Calculated properties

Formula & Space group & System & Theory & Remark & Result \\
\hline
ZrO$_2$/SiO$_2$/(001) Si heterostructure & - & Si atom (bonded to 4 Si at 2.35 Å; 2.7 Å from the defect's centre; 7.1 Å into the Si from the Si/SiO2 interface at the channel's lower face) at interstitial H (charge -1; 7.4 Å into the Si from the Si/SiO2 interface at the channel's lower face) in a stack & PBEsol ΔSCF on HSE06 geometries & atoms' shifts narrowly missed their lab check; one small model of the interface; the frozen core made Si's shifts 12% too large in test molecules & core-level Si 2p binding-energy shift (relative to the mean line inside the Si without the defect) -0.34 eV; initial-state part of the Si 2p shift (relative to the mean line inside the Si without the defect) -0.31 eV; final-state (screening) part of the Si 2p shift (relative to the mean line inside the Si without the defect) -0.03 eV \\
β-Si$_3$N$_4$(0001) (6.0 OH/nm², 6.0 NH/nm²) & - & C atom (bonded to 3 H and C; 2.7 Å above the adsorbate-free surface's top heavy atom) of intact adsorbed GaEt3, θ = 0.67 nm⁻² & r2SCAN+rVV10 & the surface is metastable, as it has a lower form & bond length C-H 1.09 Å; bond length C-C 1.53 Å \\
As on Ga's site with added H near the interface of Al2O3 on As-terminated In0.5Ga0.5As(001) & - & 2.3 Å inside the In$_{0.5}$Ga$_{0.5}$As from interface 1, where its top As-terminated (001) surface meets Al$_2$O$_3$ & TASK & one site in one model; a metastable level in HSE06; the same calculation in HSE06 missed its lab check & transition level above valence band of In0.5Ga0.5As (+1/0) 0.80 eV; transition level above valence band of In0.5Ga0.5As (0/-1) 0.48 eV \\
monoclinic zirconium oxide & P2$_1$/c & O$_{\mathrm{i}}$–Nb$_{\mathrm{Zr}}$ pair, lowest formation energy configuration for each q & DD-r2SCAN & the supercell may bias an open shell's anisotropy; not checked against measurements & slope of the formation energy with tensile biaxial strain in the (001) plane (charge -2, Fermi level at the valence band top) 58 meV/%; slope of the formation energy with tensile strain under uniaxial stress along [100] (charge -2, Fermi level at the valence band top) 1 meV/% \\
perovskite-phase CaTiO$_3$ with 1 lanthanum and 1 sodium co-substituted for calcium in every 8 formula units & - & Pm-symmetry configuration, lowest in energy of those found, stress σ = 0, pseudocubic directions with c ≥ b ≥ a & DFT-LDA & the same calculation in r2SCAN+rVV10 missed its lab check; the perovskite cell's tilts and polarity may come from its cation order; the cell is polar, so this may be a frozen ferroelectric's response & soft-mode frequency along a 88 cm-1; soft-mode frequency along b 106 cm-1; soft-mode frequency along c 106 cm-1; soft-mode share of the ionic permittivity along a 0.43; soft-mode share of the ionic permittivity along b 0.21; soft-mode share of the ionic permittivity along c 0.15 \\
alpha-aluminium oxide & R$\bar{3}$c & V$_{\mathrm{O}}$–Ga$_{\mathrm{Al}}$ pair, charge -1, spin 1/2, about C1 symmetry, nucleus: O with 4 Al at 1.85 to 2.01 Å, 2.95 Å from the atom with the most spin & DD-PBE0 on HSE06 geometries & - & isotropic ¹⁷O hyperfine coupling a -38.6 MHz; axial ¹⁷O hyperfine coupling b (A∥ = a + 2b) -4.01 MHz; quadrupole coupling eQVzz/h of ¹⁷O 2.44 MHz; net spin on the atom (in its Voronoi cell) 0.033 electrons \\
gas-phase ligand exchange Pt(MeCp)(CH3)3 + SiH(CH3)3 → PtH(MeCp)(CH3)2 + Si(CH3)4 & - & - & transition-state theory with Eckart tunneling on ωB97M-V//ωB97X-D3(BJ) & not checked against measurements; part of the path wasn't followed, so the barrier may be higher; a far lower saddle may exist; another path may be far faster & log10 of the reaction probability per collision (100 °C, high-pressure limit) -32.3; log10 of the reaction probability per collision (200 °C, high-pressure limit) -27.0; log10 of the reaction probability per collision (300 °C, high-pressure limit) -23.5; log10 of the reaction probability per collision (400 °C, high-pressure limit) -21.0 \\
a single Hf adatom at a close-packed step of Rh(100) & - & - & transition-state theory on PBEsol & the same calculation in r2SCAN+rVV10 missed its lab check on barriers; the prefactor is assumed, and may be tenfold off & rate per path of descending the step by exchange (25 °C) 5.1e-06 s⁻¹; rate per path of descending the step by exchange (100 °C) 0.017 s⁻¹; rate per path of descending the step by exchange (250 °C) 180 s⁻¹; rate per path of descending the step by exchange (400 °C) 30000 s⁻¹ \\
amorphous SiO$_2$ bearing free OH, reconstructed and then loaded with 2.8 HCl per square nanometre & - & recoil ejection of HCl from the surface, HCl kicked as a whole along the outward surface normal, no covalent bonds to the surface, Cl 1.35 Å below the highest atom, 1.45 nm² cell, 0 K & r2SCAN molecular dynamics & not checked against measurements; a learned potential made the glass & outward kinetic energy left to the HCl once it has escaped (estimated after a recoil of 0.7143 eV) 0.04 eV; outward kinetic energy left to the HCl once it has escaped (estimated after a recoil of 0.7788 eV) 0.13 eV; outward kinetic energy left to the HCl once it has escaped (estimated after a recoil of 1.298 eV) 0.68 eV \\
layered hexagonal (held flat) AlN with Sr on 4.17% of the cation sites and Ti on 4.17% of the cation sites & - & stress-free, one quasi-random Al44Sr2Ti2N48 cell & r2SCAN+rVV10 & - & effective coordination number of N 4.4; mean bond length of N 1.955 Å \\
CH$_3$C(O)CHC(CH$_2$)O* → CH$_3$CCHC(CH$_2$)O* + O* step on the (001) face of Al/Cu-terminated η2-CuAl, indexed with b < c < a & - & - & rev-vdW-DF2 & not checked against measurements & reaction energy (each species adsorbed separately) -0.13 eV \\
HfZrO4 & Pc & Sr on Hf's site next to W on Hf's site, an ordered alloy, in its lowest form at each charge & HSE06 hybrid DFT & not checked against measurements & relaxation volume (charge -2, Fermi level at the valence band top) 12.4 Å³; relaxation volume (charge -2, Fermi level at the conduction band bottom) 8.9 Å³ \\
a single Mn adatom on Cu(110) under 1.5% of biaxial tension & - & - & DFT (PBEsol) & not checked against measurements & hopping diffusion barrier in the easiest direction 0.152 eV; hopping diffusion barrier in the second easiest direction 1.254 eV; barrier for exchange with a surface atom 0.232 eV \\
amorphous In-Zn oxide (In:Zn = 1:5) & - & In atom (bonded to 5 O; 3.06 Å from the defect) at interstitial H (charge -1; as H on metal; nearest metals Zn at 1.7 Å, Zn at 1.7 Å, Zn at 2.1 Å, Zn at 2.6 Å and In at 3.1 Å) & r2SCAN meta-GGA & not checked against measurements; a learned potential made the glass; usually not the lowest form at this charge; without the cell's charged background, about 0.2 eV higher per unit of positive charge; with the core hole its sign may differ & initial-state In 1s binding-energy shift (relative to its element's mean in the defect-free film) -0.20 eV; initial-state In 1s binding-energy shift (relative to the same atom without the defect) -0.26 eV \\
amorphous oxide with a metal composition of In:Ga:Zn = 5:1:6 & - & O atom (of a hydroxyl; neighbours Zn at 2.06 Å (which has 4 O), Zn at 2.31 Å (5 O), In at 2.42 Å (6 O); H at 0.971 Å; 0.97 Å from the defect) at an O vacancy holding two H (charge +2; as one H on metal and a hydroxyl; the missing O was bonded to 4 Zn; nearest metals Zn at 1.9 Å, Zn at 1.9 Å, Zn at 2.0 Å, Zn at 2.0 Å and Ga at 3.6 Å) & LAK on r2SCAN geometries & such values missed their lab check; a learned potential made the glass & quadrupole coupling C_Q of ¹⁷O -6.65 MHz; field-gradient asymmetry η 0.41 \\
gas-phase abstraction Ni(EtCp)2 + CH3 → Ni(cyclo[C(CH2CH2)CHCHCHCH])(EtCp) + CH4 & - & - & transition-state theory with Eckart tunneling on PW6B95-D3(BJ)//ωB97X-D3(BJ) & not checked against measurements; spin-contaminated & log10 of the rate constant in cm³ molecule⁻¹ s⁻¹ (100 °C, high-pressure limit) -19.3; log10 of the rate constant in cm³ molecule⁻¹ s⁻¹ (200 °C, high-pressure limit) -18.3; log10 of the rate constant in cm³ molecule⁻¹ s⁻¹ (300 °C, high-pressure limit) -17.6; log10 of the rate constant in cm³ molecule⁻¹ s⁻¹ (400 °C, high-pressure limit) -17.0 \\